Simulation summary

initially clean Ru(0001) surface with O at a coverage of 4.0 × 10¹⁴ cm⁻², recoil ejection of Ru from the surface, kick along the outward normal to the Ru atom, which has 9 Ru-Ru and 1 Ru-O bonds to the surface and lies 1.13 Å below the highest atom, 0.76 nm² cell at 0 K, one trajectory after a recoil of 9.804 eV
functional: r²SCAN molecular dynamics
sphere-integrated magnetic moment on the Ru after 13.74 fs: 0.00 μB
sphere-integrated magnetic moment on the Ru after 25.51 fs: 2.09 μB
sphere-integrated magnetic moment on the Ru after 40.89 fs: 2.69 μB
sphere-integrated magnetic moment on the Ru after 58.16 fs: 2.87 μB
sphere-integrated magnetic moment on the Ru after 76.16 fs: 2.97 μB
sphere-integrated magnetic moment on the Ru after 97.16 fs: 2.99 μB